Ca2PtSe (space group R-3m) | vdW-DF-cx | formation enthalpy -1.4 eV per atom